MgLi2Sb (Fm-3m) | PBE | formation energy per atom -0.39 eV atom⁻¹
Mn3Sb2O6 (P1) | r2SCAN+U | formation energy per atom -1.69 eV atom⁻¹
Ni3GeTe2 (P63/mmc) | PBE | formation energy per atom -0.26 eV atom⁻¹
HfCrF6 (I4/mmm) | r2SCAN | formation energy per atom -3.53 eV atom⁻¹
Ba3Ir(CN)3 (P-6) | r2SCAN | formation energy per atom -0.58 eV atom⁻¹
Mo2VAlO6 (R32) | r2SCAN+U | formation energy per atom -2.42 eV atom⁻¹
Lu3Rh4Ge4 (Immm) | r2SCAN | formation energy per atom -0.94 eV atom⁻¹
ErPdAl2 (Cmcm) | PBE | formation energy per atom -0.79 eV atom⁻¹